Relaxed structures from a DFT study of Cr on Si's site at the Frank partial of interstitial type in Si (Fd-3m)

They can include metastable forms and reference structures, such as a clean host or a free molecule. Learned potentials proposed many of the starting structures, and made any amorphous part.

The defect in the dipole's cell (CrSi623, charge +2, net moment 3.9 μB), relaxed in r2SCAN:
624
Lattice="20.0514 -20.3168 -0.0005 20.2121 20.3168 -0.0013 0 0 15.3992" pbc="T T T"
Si 25.355 -12.399 0.02
Si 25.368 -10.055 0.05
Si 18.648 -9.759 0.021
Si 14.12 -9.158 0.009
Si 20.897 -9.011 0.037
Si 14.142 -6.767 0.045
Si 27.842 2.894 0.041
Si 25.562 6.8 0.033
Si 18.8 9.015 0.034
Si 25.579 9.192 0
Si 21.047 9.769 0.013
Si 14.33 12.387 0.022
Si 27.657 -9.54 0.086
Si 27.652 -7.16 0.092
Si 20.926 -6.659 0.069
Si 29.929 -6.628 0.079
Si 23.206 -5.973 0.083
Si 16.377 -5.896 0.065
Si 29.927 -4.252 0.122
Si 23.257 -3.596 0.113
Si 16.395 -3.516 0.112
Si 25.544 -2.891 0.132
Si 11.807 -2.812 0.12
Si 18.676 -2.737 0.116
Si 21.051 2.75 0.112
Si 23.328 3.533 0.099
Si 16.46 3.597 0.129
Si 23.334 5.915 0.055
Si 16.5 5.973 0.091
Si 9.775 6.551 0.124
Si 18.778 6.664 0.069
Si 12.045 7.125 0.108
Si 12.037 9.507 0.088
Si 14.323 10.041 0.053
Si 25.467 -0.464 0.18
Si 18.734 -0.366 0.18
Si 21.016 0.377 0.173
Si 14.172 2.888 0.159
Si 9.759 4.152 0.174
Si 27.639 0.433 0.271
Si 14.186 0.469 0.272
Si 11.922 -0.298 0.425
Si 8.292 -1.339 1.475
Si 6.004 -1.135 1.603
Si 31.209 1.328 1.632
Si 5.948 1.128 1.667
Si 33.525 1.126 1.711
Si 22.066 18.35 1.744
Si 19.725 -19.148 1.772
Si 6.382 -4.762 1.844
Si 8.503 -3.634 1.843
Si 35.746 -1.941 1.806
Si 33.602 -1.135 1.771
Cr 29.316 -0.588 1.787
Si 3.836 1.957 1.751
Si 37.787 1.978 1.761
Si 22.121 16.008 1.841
Si 19.915 19.157 1.771
Si 24.112 -16.059 1.88
Si 17.551 -15.996 1.857
Si 19.748 -15.202 1.87
Si 26.438 -13.253 1.945
Si 13.071 -13.2 1.881
Si 19.75 -12.87 1.906
Si 15.258 -12.229 1.899
Si 21.987 -12.143 1.924
Si 15.275 -9.87 1.931
Si 10.811 -9.562 1.898
Si 17.505 -9.015 1.949
Si 10.861 -7.183 1.892
Si 33.315 -4.749 1.907
Si 35.606 -4.255 1.881
Si 31.146 3.667 1.851
Si 6.36 4.737 1.904
Si 33.284 4.784 1.853
Si 28.838 7.232 1.894
Si 22.196 9.032 1.941
Si 28.888 9.611 1.895
Si 24.421 9.896 1.922
Si 17.701 12.147 1.921
Si 24.428 12.253 1.888
Si 19.935 12.88 1.899
Si 13.245 13.239 1.95
Si 26.611 13.229 1.869
Si 19.926 15.212 1.862
Si 28.736 -10.451 2.018
Si 22.012 -9.806 1.958
Si 24.29 -9.183 1.977
Si 30.992 -7.516 2.019
Si 24.321 -6.818 2
Si 17.528 -6.652 1.985
Si 26.604 -6.203 2.014
Si 12.985 -6.026 1.972
Si 19.793 -5.878 1.999
Si 26.701 -3.796 2.022
Si 12.977 -3.592 2.034
Si 19.834 -3.514 2.035
Si 28.989 -3.143 2.005
Si 22.128 -2.786 2.044
Si 15.24 -2.735 2.044
Si 24.498 2.751 2.027
Si 19.896 3.526 2.033
Si 26.75 3.626 2.016
Si 19.922 5.89 1.996
Si 26.723 6.064 1.963
Si 13.111 6.196 2.038
Si 22.183 6.669 1.976
Si 15.392 6.817 2.013
Si 8.695 7.485 2.035
Si 15.41 9.18 1.981
Si 17.685 9.811 1.956
Si 10.958 10.421 2.017
Si 22.176 -0.41 2.107
Si 24.463 0.349 2.136
Si 17.59 0.419 2.111
Si 17.607 2.795 2.055
Si 10.794 3.149 2.134
Si 13.076 3.79 2.075
Si 15.319 -0.342 2.169
Si 10.879 0.712 2.426
Si 8.823 -0.071 3.338
Si 5.021 -1.922 3.55
Si 7.148 1.594 3.586
Si 34.617 1.941 3.595
Si 20.741 -18.342 3.699
Si 32.374 -1.584 3.696
Si 2.862 -1.157 3.658
Si 36.81 -1.144 3.696
Si 30.71 0.212 3.678
Si 2.83 1.157 3.676
Si 36.776 1.172 3.673
Si 18.9 18.35 3.699
Si 20.823 -15.999 3.789
Si 23.043 -15.262 3.807
Si 16.454 -15.226 3.784
Si 16.428 -12.902 3.82
Si 23.074 -12.947 3.846
Si 18.643 -12.094 3.834
Si 11.961 -10.212 3.825
Si 9.711 -6.533 3.807
Si 5.176 -4.213 3.759
Si 9.731 -4.143 3.791
Si 32.229 -3.899 3.836
Si 7.439 3.88 3.826
Si 29.982 4.223 3.815
Si 34.492 4.237 3.771
Si 29.994 6.604 3.816
Si 32.13 7.742 3.812
Si 25.581 9.192 3.849
Si 27.74 10.261 3.82
Si 21.048 12.11 3.826
Si 27.786 12.627 3.798
Si 16.61 12.948 3.842
Si 23.259 12.924 3.808
Si 23.219 15.246 3.771
Si 16.631 15.264 3.804
Si 18.848 16.007 3.782
Si 25.357 -12.395 3.871
Si 25.371 -10.05 3.901
Si 18.655 -9.751 3.87
Si 27.659 -9.529 3.939
Si 14.124 -9.154 3.86
Si 20.906 -9.002 3.886
Si 27.652 -7.145 3.943
Si 14.144 -6.764 3.894
Si 20.942 -6.648 3.918
Si 23.227 -5.961 3.929
Si 16.38 -5.894 3.914
Si 29.913 -4.175 3.948
Si 23.336 3.531 3.942
Si 23.337 5.913 3.902
Si 16.5 5.973 3.94
Si 18.779 6.664 3.918
Si 25.565 6.8 3.883
Si 18.8 9.015 3.883
Si 12.036 9.509 3.942
Si 21.047 9.769 3.862
Si 14.322 10.041 3.905
Si 14.33 12.386 3.873
Si 29.917 -6.574 3.957
Si 23.297 -3.58 3.953
Si 16.398 -3.515 3.96
Si 25.612 -2.898 3.952
Si 11.806 -2.812 3.969
Si 18.68 -2.736 3.963
Si 25.78 -0.483 3.989
Si 18.74 -0.366 4.025
Si 21.024 0.377 4.014
Si 21.057 2.749 3.958
Si 14.172 2.888 4.009
Si 27.957 2.883 3.958
Si 16.46 3.598 3.978
Si 9.757 4.153 4.025
Si 9.774 6.552 3.976
Si 12.043 7.127 3.96
Si 14.185 0.469 4.121
Si 28.194 0.381 4.168
Si 11.921 -0.298 4.275
Si 8.289 -1.339 5.325
Si 6 -1.135 5.452
Si 5.942 1.128 5.517
Si 33.734 1.148 5.54
Si 31.478 1.46 5.519
Si 19.724 -19.145 5.621
Si 35.804 -1.956 5.613
Si 33.688 -1.117 5.564
Si 3.83 1.956 5.603
Si 37.786 1.982 5.611
Si 22.065 18.352 5.593
Si 19.914 19.159 5.618
Si 24.111 -16.06 5.73
Si 17.55 -15.992 5.704
Si 19.747 -15.201 5.717
Si 13.093 -13.175 5.736
Si 10.812 -9.562 5.75
Si 10.861 -7.183 5.743
Si 6.381 -4.761 5.694
Si 35.617 -4.26 5.729
Si 8.502 -3.633 5.693
Si 31.202 3.746 5.735
Si 33.328 4.821 5.717
Si 28.888 9.614 5.747
Si 24.428 12.253 5.736
Si 19.935 12.881 5.747
Si 26.611 13.229 5.719
Si 19.927 15.212 5.709
Si 22.12 16.011 5.688
Si 26.438 -13.253 5.795
Si 19.751 -12.869 5.755
Si 15.275 -12.213 5.751
Si 21.987 -12.142 5.773
Si 15.283 -9.858 5.782
Si 22.013 -9.805 5.808
Si 24.29 -9.18 5.827
Si 17.512 -9.007 5.798
Si 17.535 -6.646 5.834
Si 12.986 -6.026 5.822
Si 19.8 -5.872 5.845
Si 33.322 -4.743 5.761
Si 6.358 4.738 5.754
Si 19.923 5.889 5.843
Si 26.726 6.069 5.811
Si 22.183 6.668 5.823
Si 28.839 7.237 5.75
Si 22.196 9.031 5.789
Si 15.41 9.18 5.83
Si 17.685 9.812 5.805
Si 24.421 9.896 5.77
Si 17.702 12.148 5.769
Si 13.247 13.245 5.797
Si 28.738 -10.447 5.868
Si 30.995 -7.506 5.869
Si 24.319 -6.815 5.855
Si 26.601 -6.202 5.874
Si 26.653 -3.792 5.899
Si 12.977 -3.592 5.884
Si 19.846 -3.508 5.878
Si 28.93 -3.146 5.935
Si 22.145 -2.782 5.88
Si 15.24 -2.736 5.892
Si 22.235 -0.407 5.904
Si 24.557 0.348 5.91
Si 17.609 2.794 5.902
Si 24.51 2.75 5.862
Si 19.898 3.526 5.878
Si 26.751 3.633 5.866
Si 13.074 3.79 5.924
Si 13.11 6.196 5.888
Si 15.391 6.817 5.862
Si 8.694 7.488 5.885
Si 10.956 10.43 5.868
Si 15.32 -0.343 6.016
Si 17.592 0.419 5.954
Si 10.792 3.148 5.983
Si 28.875 -0.693 6.279
Si 10.875 0.712 6.275
Si 8.818 -0.07 7.188
Si 30.878 0.089 7.292
Si 5.018 -1.921 7.4
Si 7.142 1.593 7.437
Si 32.54 -1.583 7.509
Si 2.859 -1.157 7.509
Si 36.808 -1.146 7.541
Si 2.823 1.157 7.529
Si 36.815 1.169 7.546
Si 34.672 1.95 7.486
Si 18.899 18.35 7.547
Si 20.733 -18.342 7.555
Si 20.82 -16 7.639
Si 16.469 -15.22 7.64
Si 5.176 -4.211 7.609
Si 9.73 -4.143 7.641
Si 34.514 4.244 7.635
Si 27.785 12.628 7.649
Si 23.218 15.248 7.618
Si 18.853 16.007 7.632
Si 23.04 -15.263 7.657
Si 16.434 -12.898 7.673
Si 23.074 -12.948 7.695
Si 25.355 -12.394 7.72
Si 18.646 -12.093 7.685
Si 11.96 -10.217 7.677
Si 18.654 -9.752 7.721
Si 14.123 -9.155 7.71
Si 20.903 -9.005 7.736
Si 14.144 -6.764 7.744
Si 9.71 -6.533 7.657
Si 32.25 -3.877 7.682
Si 7.439 3.879 7.675
Si 29.959 4.206 7.671
Si 23.338 5.91 7.747
Si 29.985 6.591 7.673
Si 25.564 6.801 7.732
Si 32.126 7.736 7.663
Si 18.8 9.015 7.731
Si 25.58 9.193 7.698
Si 21.046 9.77 7.71
Si 27.739 10.263 7.672
Si 21.048 12.111 7.674
Si 14.333 12.388 7.72
Si 16.612 12.949 7.693
Si 23.258 12.927 7.656
Si 16.637 15.264 7.657
Si 25.372 -10.049 7.751
Si 27.66 -9.526 7.789
Si 27.657 -7.142 7.798
Si 20.932 -6.654 7.769
Si 29.922 -6.563 7.806
Si 23.212 -5.968 7.782
Si 16.381 -5.893 7.762
Si 29.937 -4.162 7.84
Si 23.264 -3.591 7.812
Si 16.4 -3.514 7.807
Si 25.552 -2.885 7.829
Si 11.806 -2.813 7.819
Si 18.684 -2.736 7.806
Si 21.053 0.375 7.831
Si 21.058 2.748 7.8
Si 27.904 2.848 7.807
Si 23.336 3.525 7.783
Si 16.459 3.597 7.823
Si 16.5 5.972 7.788
Si 9.774 6.552 7.825
Si 18.778 6.664 7.764
Si 12.042 7.128 7.809
Si 12.037 9.511 7.789
Si 14.322 10.043 7.753
Si 25.557 -0.46 7.931
Si 18.757 -0.366 7.855
Si 14.172 2.886 7.856
Si 9.756 4.153 7.874
Si 14.183 0.468 7.967
Si 11.92 -0.299 8.122
Si 27.803 0.323 8.103
Si 8.285 -1.338 9.175
Si 5.995 -1.136 9.305
Si 31.38 1.365 9.268
Si 33.732 -1.11 9.433
Si 5.938 1.127 9.369
Si 33.664 1.152 9.374
Si 22.062 18.351 9.444
Si 19.729 -19.147 9.488
Si 6.38 -4.759 9.544
Si 8.501 -3.633 9.543
Si 35.835 -1.953 9.481
Si 3.824 1.954 9.457
Si 37.794 1.979 9.489
Si 22.123 16.009 9.54
Si 19.91 19.158 9.471
Si 24.109 -16.061 9.579
Si 17.554 -15.994 9.561
Si 19.75 -15.203 9.571
Si 26.438 -13.254 9.644
Si 13.084 -13.195 9.585
Si 19.751 -12.871 9.607
Si 15.266 -12.224 9.601
Si 21.986 -12.144 9.623
Si 15.277 -9.867 9.632
Si 10.811 -9.563 9.6
Si 17.506 -9.013 9.648
Si 10.861 -7.185 9.592
Si 33.326 -4.743 9.605
Si 35.621 -4.256 9.58
Si 31.189 3.672 9.563
Si 6.357 4.737 9.603
Si 33.307 4.796 9.565
Si 28.834 7.234 9.603
Si 22.194 9.032 9.636
Si 28.887 9.611 9.599
Si 24.416 9.903 9.615
Si 17.705 12.146 9.619
Si 24.425 12.258 9.584
Si 19.937 12.88 9.597
Si 13.252 13.246 9.644
Si 26.609 13.232 9.568
Si 19.93 15.212 9.561
Si 28.739 -10.448 9.717
Si 22.01 -9.808 9.658
Si 24.286 -9.184 9.677
Si 30.998 -7.502 9.718
Si 24.31 -6.821 9.705
Si 17.526 -6.652 9.684
Si 26.591 -6.207 9.723
Si 12.986 -6.027 9.672
Si 19.789 -5.88 9.696
Si 26.628 -3.799 9.75
Si 12.977 -3.592 9.732
Si 19.825 -3.516 9.731
Si 22.114 -2.787 9.738
Si 15.241 -2.736 9.739
Si 17.606 2.794 9.748
Si 24.474 2.753 9.724
Si 19.893 3.525 9.721
Si 26.727 3.626 9.714
Si 19.92 5.889 9.69
Si 26.717 6.065 9.662
Si 13.112 6.193 9.734
Si 22.179 6.669 9.667
Si 15.393 6.815 9.71
Si 8.694 7.487 9.734
Si 15.413 9.177 9.677
Si 17.687 9.81 9.655
Si 10.956 10.432 9.715
Si 28.904 -3.158 9.8
Si 22.142 -0.41 9.788
Si 17.595 0.418 9.79
Si 24.404 0.355 9.821
Si 10.794 3.147 9.832
Si 13.076 3.788 9.772
Si 15.323 -0.343 9.858
Si 28.822 -0.718 10.087
Si 10.88 0.711 10.124
Si 8.823 -0.071 11.036
Si 30.828 0.067 11.112
Si 5.012 -1.921 11.253
Si 32.511 -1.592 11.338
Si 7.148 1.593 11.283
Si 34.599 1.934 11.338
Si 20.732 -18.345 11.419
Si 2.851 -1.159 11.366
Si 36.821 -1.145 11.408
Si 2.822 1.155 11.388
Si 36.763 1.169 11.4
Si 18.908 18.351 11.409
Si 20.821 -16.002 11.492
Si 23.041 -15.264 11.508
Si 16.458 -15.229 11.49
Si 16.426 -12.906 11.523
Si 23.073 -12.95 11.546
Si 18.64 -12.099 11.535
Si 11.958 -10.223 11.526
Si 9.711 -6.531 11.506
Si 5.175 -4.212 11.461
Si 9.731 -4.141 11.49
Si 32.244 -3.888 11.525
Si 7.439 3.879 11.523
Si 29.958 4.175 11.502
Si 34.499 4.232 11.485
Si 29.988 6.57 11.514
Si 32.122 7.728 11.51
Si 25.573 9.204 11.542
Si 27.736 10.267 11.52
Si 21.048 12.11 11.526
Si 27.785 12.631 11.498
Si 16.615 12.947 11.542
Si 23.258 12.925 11.509
Si 23.218 15.247 11.472
Si 16.64 15.262 11.505
Si 18.854 16.007 11.483
Si 25.355 -12.397 11.569
Si 25.37 -10.052 11.6
Si 18.648 -9.758 11.57
Si 27.658 -9.53 11.637
Si 14.12 -9.16 11.559
Si 20.897 -9.011 11.586
Si 27.652 -7.147 11.645
Si 14.14 -6.768 11.594
Si 20.925 -6.66 11.618
Si 23.204 -5.974 11.632
Si 16.376 -5.897 11.613
Si 27.887 2.841 11.647
Si 23.307 3.539 11.635
Si 23.325 5.92 11.598
Si 16.501 5.971 11.638
Si 18.78 6.663 11.616
Si 25.549 6.817 11.569
Si 18.8 9.015 11.582
Si 12.04 9.502 11.631
Si 21.047 9.768 11.561
Si 14.325 10.038 11.599
Si 14.338 12.382 11.565
Si 29.919 -6.572 11.654
Si 29.929 -4.17 11.694
Si 23.247 -3.598 11.662
Si 16.392 -3.518 11.659
Si 25.532 -2.893 11.68
Si 11.809 -2.812 11.668
Si 18.671 -2.739 11.661
Si 18.714 -0.368 11.716
Si 20.982 0.378 11.698
Si 21.036 2.751 11.653
Si 14.175 2.887 11.706
Si 16.463 3.596 11.675
Si 9.758 4.151 11.722
Si 9.775 6.549 11.672
Si 12.045 7.122 11.654
Si 25.516 -0.469 11.776
Si 14.193 0.468 11.816
Si 27.771 0.309 11.913
Si 11.927 -0.298 11.971
Si 8.29 -1.339 13.023
Si 31.286 1.319 13.142
Si 6.002 -1.136 13.152
Si 5.949 1.127 13.217
Si 33.589 1.136 13.241
Si 19.701 -19.148 13.341
Si 35.81 -1.953 13.329
Si 33.696 -1.125 13.276
Si 3.838 1.956 13.303
Si 37.755 1.973 13.342
Si 22.055 18.352 13.305
Si 19.9 19.157 13.339
Si 24.112 -16.06 13.429
Si 17.547 -15.999 13.411
Si 19.745 -15.206 13.421
Si 13.075 -13.206 13.433
Si 10.81 -9.563 13.446
Si 10.861 -7.184 13.441
Si 6.381 -4.76 13.394
Si 33.33 -4.757 13.445
Si 35.62 -4.26 13.426
Si 8.503 -3.633 13.392
Si 31.169 3.644 13.412
Si 33.293 4.781 13.414
Si 28.833 7.232 13.438
Si 28.886 9.611 13.442
Si 24.427 12.253 13.437
Si 19.935 12.881 13.449
Si 26.61 13.231 13.419
Si 19.926 15.213 13.413
Si 22.12 16.009 13.393
Si 26.438 -13.254 13.493
Si 19.746 -12.874 13.457
Si 15.259 -12.231 13.45
Si 21.983 -12.147 13.473
Si 15.274 -9.872 13.482
Si 22.006 -9.812 13.508
Si 24.283 -9.189 13.526
Si 17.503 -9.017 13.498
Si 17.523 -6.655 13.534
Si 12.985 -6.027 13.522
Si 19.786 -5.883 13.547
Si 26.693 3.667 13.525
Si 6.359 4.736 13.453
Si 19.92 5.89 13.545
Si 26.704 6.089 13.492
Si 22.18 6.67 13.526
Si 22.195 9.032 13.49
Si 15.411 9.179 13.529
Si 17.686 9.811 13.506
Si 24.419 9.897 13.471
Si 17.702 12.148 13.472
Si 13.254 13.233 13.487
Si 28.738 -10.453 13.564
Si 31.004 -7.534 13.55
Si 24.304 -6.826 13.554
Si 26.586 -6.218 13.573
Si 26.614 -3.81 13.595
Si 12.976 -3.592 13.584
Si 19.821 -3.519 13.583
Si 22.108 -2.79 13.592
Si 15.239 -2.736 13.593
Si 22.108 -0.412 13.628
Si 24.356 0.36 13.647
Si 17.605 2.794 13.605
Si 24.456 2.76 13.562
Si 19.893 3.526 13.583
Si 13.077 3.789 13.623
Si 13.112 6.195 13.585
Si 15.393 6.816 13.561
Si 8.695 7.483 13.582
Si 10.961 10.41 13.555
Si 28.893 -3.185 13.654
Si 15.319 -0.342 13.719
Si 17.588 0.419 13.66
Si 10.795 3.148 13.681
Si 28.729 -0.734 13.933
Si 10.883 0.711 13.973
Si 8.826 -0.073 14.885
Si 30.769 -0.039 15.011
Si 5.023 -1.922 15.1
Si 7.152 1.593 15.135
Si 32.502 -1.64 15.194
Si 2.865 -1.158 15.211
Si 2.831 1.157 15.228
Si 34.543 1.92 15.202
Si 20.743 -18.343 15.252
Si 20.822 -16 15.34
Si 16.451 -15.234 15.338
Si 5.176 -4.212 15.31
Si 9.731 -4.142 15.34
Si 36.77 -1.15 15.274
Si 36.721 1.166 15.258
Si 29.934 4.19 15.335
Si 34.49 4.223 15.331
Si 27.786 12.627 15.348
Si 23.219 15.246 15.321
Si 18.846 16.008 15.335
Si 18.871 18.353 15.268
Si 23.042 -15.264 15.357
Si 16.421 -12.91 15.372
Si 23.072 -12.949 15.395
Si 18.637 -12.101 15.385
Si 11.957 -10.219 15.373
Si 9.71 -6.533 15.356
Si 32.235 -3.934 15.364
Si 7.441 3.88 15.374
Si 29.982 6.582 15.356
Si 32.117 7.733 15.356
Si 27.739 10.261 15.368
Si 21.048 12.111 15.377
Si 23.259 12.924 15.359
Si 16.609 12.95 15.395
Si 16.631 15.267 15.359
